First-principles data

DFT (LDA) predicts that Na6GeS in P-6m2 (at 4 GPa) has a density of states within about 0.2 eV of the Fermi level of 0.257 states/eV per atom.

DFT (r2SCAN) gives PtCuAl3 in I4mm a density of states within about 0.2 eV of the Fermi level of 0.278 states/eV per atom.